Calculated properties

Sc₈IrCu₂ [C2/m] / r2SCAN / N(EF) with SOC: 0.42 per eV per atom / cohesive energy per atom with spin-orbit coupling (SOC): 4.57 eV atom⁻¹
RbCeSi₂O₆ [C2/c] / r²SCAN+U / V/N: 14.5 Å³ per atom
Ti2PdZn3 [Fmmm] / r2SCAN / plasma frequency: 2.30 eV / r.m.s. Fermi speed: 2.02 ×10⁵ m/s / ρ0 × λ: 21.5 ×10⁻¹⁶ Ω m² / minimum plasma frequency: 1.82 eV / maximum plasma energy ħω_p: 2.95 eV / resistivity scaling figure of merit ρλ for the best axis: 14.0 ×10⁻¹⁶ Ω m²
BaSr₂Au₉ [R3̄m] / r2SCAN / ε′(633 nm): -11 / optical dielectric constant (imaginary part, 633 nm): 9.5
TlSrAlF₆ [Imma] / r2SCAN / principal component of the electric field gradient at the aluminum site: 2.74 ×10²¹ V/m² / (Vxx − Vyy)/Vzz at the Al site: 0.00 / absolute value of eQV_zz/h at the aluminum nucleus: 9.72 MHz / max. NQR freq. (Al): 2.92 MHz
ordered Ba₂.₅Sr₂.₅In [C2/m] / r2SCAN / orbital-resolved DOS at EF for Ba 5d (eV⁻¹ per Ba atom): 0.83 / orbital-resolved DOS at EF for Sr 4d (eV⁻¹ per Sr atom): 0.62 / orbital-resolved DOS at EF for In 5s (eV⁻¹ per In atom): 0.018 / orbital-resolved DOS at EF for In 5p (eV⁻¹ per In atom): 0.99
SrNi₂P₄ [Fddd] / r2SCAN / volume-normalized absorption cross section of a small nanosphere in water (400–700 nm): 14 μm²/μm³ / volume-normalized absorption cross section of a small nanosphere in water (700–1350 nm): 7.9 μm²/μm³
Nb₂PtZn₃ [P6₃/mmc] / r2SCAN / E_form: -0.37 eV atom⁻¹
Cs₂KUCl₆ [Fm3̄m] / r²SCAN+U shifted to the HSE06 gap / direct-transition absorption coefficient α(589 nm): 0.00 per μm / maximum theoretical PV efficiency for a 0.5-micrometer-thick absorber (direct absorption only): 4.0 %
SrIrAs₂ [R3̄m], iridium-193 Mössbauer spectra / r2SCAN / Ir isomer shift δ (vs. Ir metal): -0.49 mm/s
Am₂BN₂I [P2₁/m] / r2SCAN / energy above the hull (EAH): 48 meV atom⁻¹ / cohesive energy per atom: 4.92 eV atom⁻¹ / density: 8.02 g/cm^3 / E_form (SOC): -1.274 eV atom⁻¹
YSc₂Ni [Immm] / r2SCAN / R at λ = 450 nm: 48 % / R at λ = 550 nm: 46 % / R at λ = 633 nm: 48 % / R at λ = 650 nm: 49 %
Y2Rh5B4 [Fmmm] / r2SCAN / average net Bader charge per Y atom: 1.78 e / average net Bader charge per Rh atom: -0.60 e / average net Bader charge per B atom: -0.14 e
SrRu₄Sn₆ [I4̄2m] / r2SCAN / volume-normalized absorption cross section of a small nanosphere in water (400–700 nm): 8.8 μm²/μm³ / volume-normalized absorption cross section of a small nanosphere in water (700–1350 nm): 4.3 μm²/μm³
K₂Pt(H₂O₂)(CN)₄ [C2/c] / r²SCAN shifted to the HSE06 gap / index of refraction for b-polarized light (589 nm): 1.82 / refractive index n at 589 nm for polarisation normal to (100): 1.82 / refractive index at 589 nm for light polarized along c: 2.28
MgInGaF6 [P312] / r2SCAN / elastic modulus c11: 85.1 GPa / elastic modulus c12: 42.9 GPa / elastic modulus c13: 25.7 GPa / elastic modulus c33: 45.7 GPa / elastic modulus c44: 10.3 GPa / elastic modulus c15: 3.7 GPa
ErFeO₃ [Pnma] / r²SCAN+U / Er 5d electron count per atom (filled states): 1.2 / erbium 5d band centre (filled states only, valence band top at zero): -3.17 eV / Fe 3d electron count per atom (filled states): 5.7 / iron 3d band centre (filled states only, valence band top at zero): -5.44 eV / O 2p electron count per atom (filled states): 5.1 / oxygen 2p band centre (filled states only, valence band top at zero): -2.53 eV
Pu₂VCl₈ [C2/m] / r²SCAN+U+rVV10 shifted to the HSE06 gap / long-wavelength refractive index: 1.92 / high-frequency dielectric constant: 3.68 / real refractive index (589 nm): 2.03 / long-wavelength birefringence: 0.138 / optical birefringence at 589 nm: 0.239 / direct absorption onset at α = 1 μm⁻¹: 2.20 eV
LaCu(SO4)2 [P-3m1] / r2SCAN / average Bader volume of La: 18.1 Å³ / average Bader volume of Cu: 12.9 Å³ / average Bader volume of S: 3.5 Å³ / average Bader volume of O: 14.9 Å³
SrSbF [P2₁/m] / HSE06 / computed band gap with SOC: 0.00 eV
Ba3Sc2HfO9 [P-3m1] / r2SCAN / worst-axis ρ0λ: 47.4 ×10⁻¹⁶ Ω m² / transport spin polarization: -100 %
Cu₁₀Mn₂Sb₄S₁₃ [I4̄2m] / r2SCAN / mn* parallel to the (001) plane: 0.68 m_0 / electron effective mass along the c axis: 2.7 m_0
V₃Cr₂Ru [P4/mmm] / r2SCAN / first-neighbor distance r(V–Cr): 2.53 Å / first-neighbor distance r(V–Ru): 2.59 Å
NaRaRhF₆ [P312] / r2SCAN / r2SCAN band gap without spin-orbit coupling: 2.76 eV